Formula	Space group	System	Theory	Remark	Isotropic average of the dilute-limit defect resistivity per at.% [μΩ cm per at.%]	a-axis residual resistivity per atomic percent in the dilute limit [μΩ cm per at.%]	Δρ_0,c per at.% in the dilute limit [μΩ cm per at.%]
tungsten disilicide	I4/mmm	O substituting for W in an off-center position	r2SCAN + defect scattering theory	not checked against measurements; only the initial slope, as a whole at.% may add far less	69.7	86.1	37.0